Calculations on a Ga atom (with a share of the trapped electrons; neighbours O at 1.88, 1.98 and 2.03 Å; nearest metal Ga at 2.43 Å; 1.42 Å from the defect) at an O vacancy (charge 0; the missing O was bonded to 2 Ga and 1 Zn; nearest metals Ga at 1.4 Å, Ga at 1.7 Å, Zn at 2.3 Å, Ga at 3.1 Å and Ga at 3.1 Å) in a-Ga-Zn-O (cation ratio Ga:Zn = 2:1) with LAK ΔSCF on r2SCAN geometries (remark: not checked against measurements; a learned potential made the glass) yield a Ga 2p core-level binding energy shift relative to the Ga average in the defect-free film of 0.05 eV.